| formula | space group | method | remark | energy of mixing from Ca3ZnO4 and Ba3ZnO4 in the Cmmm structure [meV/atom] |
|---|---|---|---|---|
| orthorhombic BaCa$_{2}$ZnO$_{4}$ | Cmmm | MACE-MPA-0 (machine-learned potential) | doubtful: the cell and its end members may not have kept one structure | 69.29 |